Computed values

Tl2MnCl4 (P21/m), (10-4) surface
functional: r²SCAN+rVV10
E_surf: 0.24 J m-2

Sc4AsTe3 (Cmmm)
functional: r²SCAN+rVV10
formation energy per atom: -1.41 eV atom⁻¹

iron telluride (Cmme, orthorhombic)
functional: r²SCAN+rVV10
bulk modulus: 24 GPa

Sr2Mg2As3 (C2/m)
functional: r2SCAN
modulus of elasticity in shear: 35 GPa
Young's modulus: 84 GPa

BaNd2NiO5 (Immm, orthorhombic), neutral O vacancy (V_O), O-rich
functional: r²SCAN+U
formation energy E_f: 5.07 eV

(201)-oriented silver antimony telluride surface (P4/mmm, tetragonal)
functional: RPBE
work function: 4.59 eV

Ta5Si3O (P63/mcm, hexagonal)
functional: r2SCAN
V/N: 14.3 Å^3/atom

magnesium selenate (Cmcm, orthorhombic)
functional: HSE06
computed lowest direct bandgap: 5.43 eV